MoFe3 in Pm-3m / r2SCAN+SOC (remark: doubtful) / net magnetic moment 0.96 μB/atom
La3Li2Sn2 in Immm / MACE-MPA-0 (machine-learned potential) / lowest optical phonon at the zone centre (negative if imaginary) 28.52 cm⁻¹
V4HfSiN2 in P-6m2 / PBEsol / lowest optical phonon at the zone centre (negative if imaginary) 57.47 cm⁻¹
HfMgTi2Sb2 in I4mm / r²SCAN / formation energy -0.46 eV/atom